When a C atom (in C11H21O2; bonded to 3 H and C; one of 6 alike) of reacted 2,2,6,6-tetramethyl-3,5-heptanedione (enol) (turned into C11H21O2 (with H from the slab, on Si)) on Si(100)-(2×1), with one H on each dimer atom (coverage 0.42 per nm²) is calculated with PBEsol ΔSCF on r2SCAN+rVV10 geometries (remark: not checked against measurements; other products may be lower), the core-level C 1s binding-energy shift (relative to C bonded to 3 H and C in gaseous Hthd, 1.54 Å from its heavy neighbour) is -0.97 eV.
When a C atom (bonded to 3 H and Si; one of 3 alike) of intact adsorbed SiMe3Cl on Ru(0001) (clean surface) (coverage 0.99 × 10¹⁴ cm⁻²) is calculated with r2SCAN ΔSCF on r2SCAN+rVV10 geometries (remark: not checked against measurements; at best metastable, as a reacted form is lower), the core-level C 1s binding-energy shift (relative to C bonded to 3 H and Si in gaseous SiMe3Cl, after adding the adsorbate-free surface's work function) is -0.86 eV, the initial-state part of the C 1s shift (relative to C bonded to 3 H and Si in gaseous SiMe3Cl, after adding the adsorbate-free surface's work function) is 1.17 eV and the final-state (screening) part of the C 1s shift (relative to C bonded to 3 H and Si in gaseous SiMe3Cl, after adding the adsorbate-free surface's work function) is -2.03 eV.
When a C atom (in C16H42N4Zr; bonded to 3 H and C; one of 8 alike) of reacted Zr(NEt2)4 (turned into C16H42N4Zr (with H2 from the slab, on O)) on α-cristobalite SiO$_{2}$(101) with 4.9 Q³ silanols/nm² (coverage 0.61 × 10¹⁴ cm⁻²) is calculated with PBEsol ΔSCF on r2SCAN+rVV10 geometries (remark: not checked against measurements; other products may be lower), the core-level C 1s binding-energy shift (relative to C bonded to 3 H and C in gaseous Zr(NEt2)4) is 0.69 eV.
When a C atom (in C7H11HfN; bonded to H, 2 C and Hf; one of 5 alike) of the adsorbed product of the step O-H* + O-Hf(C5H5)(NMe2)2* → (O)2Hf(C5H5)(NMe2)* + HNMe2 (earlier: HfCp(NMe2)3 binds at O-H and loses NMe2 as HNMe2) on ZrO$_{2}$(-111) (monoclinic, hydroxylated, bridging OH at 4.5 nm⁻²) (coverage 0.75 × 10¹⁴ cm⁻²) is calculated with r2SCAN ΔSCF on r2SCAN+rVV10 geometries (remark: not checked against measurements; the product may have lower forms), the core-level C 1s binding-energy shift (relative to C bonded to H, 2 C and Hf in gaseous HfCp(NMe2)3) is -0.40 eV, the initial-state part of the C 1s shift (relative to C bonded to H, 2 C and Hf in gaseous HfCp(NMe2)3) is 0.45 eV and the final-state (screening) part of the C 1s shift (relative to C bonded to H, 2 C and Hf in gaseous HfCp(NMe2)3) is -0.85 eV.
When a C atom (bonded to 3 H and C; 3.4 Å above the adsorbate-free surface's top heavy atom; one of 3 alike) of intact adsorbed Si(OEt)4 on Rh(111) (clean surface) (coverage 1.01 × 10¹⁴ cm⁻²) is calculated with RPBE ΔSCF on r2SCAN+rVV10 geometries (remark: not checked against measurements; the hole is probably overscreened in this small cell), the core-level C 1s binding-energy shift (relative to C bonded to 3 H and C in gaseous Si(OEt)4, after adding the adsorbate-free surface's work function) is -0.28 eV.
We ran r2SCAN ΔSCF on r2SCAN+rVV10 geometries on a C atom (in C2H5S; bonded to 3 H and C) of reacted EtSH (split into C2H5S (on In) and H (on O)) on bixbyite (Ia-3) In$_{2}$O$_{3}$ with a hydroxylated (111) face carrying bridging OH at an areal density of 3.4 nm⁻² (coverage 0.56 × 10¹⁴ cm⁻²) (remark: not checked against measurements; other products may be lower) and found that its core-level C 1s binding-energy shift (relative to C bonded to 3 H and C in gaseous EtSH) is -1.55 eV, its initial-state part of the C 1s shift (relative to C bonded to 3 H and C in gaseous EtSH) is -0.45 eV and its final-state (screening) part of the C 1s shift (relative to C bonded to 3 H and C in gaseous EtSH) is -1.10 eV.
We ran r2SCAN ΔSCF on r2SCAN+rVV10 geometries on a C atom (bonded to 3 H and N; C-N 1.47 Å) of intact adsorbed (3-dimethylaminopropyl)dimethylindium on pristine am-InGaZnO$_{4}$ surface (coverage 0.86 × 10¹⁴ cm⁻²) (remark: not checked against measurements; one small patch, and a learned potential made the glass; partly dissociated, with a bond stretched by over 18%; at best metastable, as a reacted form is lower) and found that its core-level C 1s binding-energy shift (relative to C bonded to 3 H and N in gaseous InMe2(dmp)) is 1.21 eV, its initial-state part of the C 1s shift (relative to C bonded to 3 H and N in gaseous InMe2(dmp)) is 1.99 eV and its final-state (screening) part of the C 1s shift (relative to C bonded to 3 H and N in gaseous InMe2(dmp)) is -0.78 eV.
We ran r2SCAN ΔSCF on r2SCAN+rVV10 geometries on a C atom (bonded to H, 2 C and Zr; one of 5 alike) of intact adsorbed ZrCp(NMe2)3 on Ir(111), with a quarter layer of O in fcc hollows (2×2) (coverage 0.98 per nm²) (remark: not checked against measurements) and found that its core-level C 1s binding-energy shift (relative to C bonded to H, 2 C and Zr in gaseous ZrCp(NMe2)3, after adding the adsorbate-free surface's work function) is 0.31 eV, its initial-state part of the C 1s shift (relative to C bonded to H, 2 C and Zr in gaseous ZrCp(NMe2)3, after adding the adsorbate-free surface's work function) is 1.72 eV and its final-state (screening) part of the C 1s shift (relative to C bonded to H, 2 C and Zr in gaseous ZrCp(NMe2)3, after adding the adsorbate-free surface's work function) is -1.41 eV.
We ran HSE06 ΔSCF on r2SCAN+rVV10 geometries on a C atom (in C5H7O2; bonded to H and 2 C) of reacted acetylacetone (enol) (split into C5H7O2 (on Hf) and H (on O)) on hydroxylated monoclinic HfO2(-111), with 2.3 terminal OH and 2.3 bridging OH per nm² (coverage 0.76 per nm²) (remark: not checked against measurements; other products may be lower) and found that its core-level C 1s binding-energy shift (relative to C bonded to H and 2 C in gaseous Hacac) is -0.62 eV.
When the Ge$_{\mathrm{Si}}$–C$_{\mathrm{Si}}$ center in β-Si$_{3}$N$_{4}$ (charge 0, atom: C with 4 N at 1.50 to 1.56 Å, part of the defect) is calculated with r2SCAN ΔSCF (remark: such values missed their lab check), the core-level C 1s binding-energy shift (relative to C on Si's site at charge 0) is 0.01 eV, the initial-state part of the C 1s shift (relative to C on Si's site at charge 0) is -0.01 eV and the final-state (screening) part of the C 1s shift (relative to C on Si's site at charge 0) is 0.02 eV.
When a C atom (in C3H9Si; bonded to 3 H and Si) of the adsorbed product of the step SiMe3(NMe2) → SiMe3* + NMe2* on W(110) (clean surface) (coverage 0.88 × 10¹⁴ cm⁻²) is calculated with RPBE ΔSCF on r2SCAN+rVV10 geometries (remark: not checked against measurements; the product may have lower forms), the core-level C 1s binding-energy shift (relative to C bonded to 3 H and Si in gaseous SiMe3(NMe2), after adding the adsorbate-free surface's work function) is -1.09 eV.
When a C atom (bonded to H and 2 C; one of 2 alike) of intact adsorbed Pt(MeCp)Me3 on clean NiSi(010) (Pnma setting, b the shortest axis) (coverage 0.89 × 10¹⁴ cm⁻²) is calculated with r2SCAN ΔSCF on r2SCAN+rVV10 geometries (remark: not checked against measurements; the thin slab distorts; the surface is metastable, as it has a lower form; partly dissociated, with a bond stretched by over 18%; at best metastable, as a reacted form is lower), the core-level C 1s binding-energy shift (relative to C bonded to H, 2 C and Pt in gaseous Pt(MeCp)Me3, 1.43, 1.43 and 2.33 Å from its heavy neighbours, after adding the adsorbate-free surface's work function) is -1.29 eV, the initial-state part of the C 1s shift (relative to C bonded to H, 2 C and Pt in gaseous Pt(MeCp)Me3, 1.43, 1.43 and 2.33 Å from its heavy neighbours, after adding the adsorbate-free surface's work function) is 0.81 eV and the final-state (screening) part of the C 1s shift (relative to C bonded to H, 2 C and Pt in gaseous Pt(MeCp)Me3, 1.43, 1.43 and 2.33 Å from its heavy neighbours, after adding the adsorbate-free surface's work function) is -2.10 eV.